| Crystal | Space group | System | Functional | Distance between Ta and its nearest neighbor Se in the +3 charge state [angstrom] | Displacement of Ta from the lattice site in charge state +3 [angstrom] |
|---|---|---|---|---|---|
| MgZnSe2 | P-4m2 | Ta on Mg's site, an ordered alloy | HSE06 | 2.40 | 0.01 |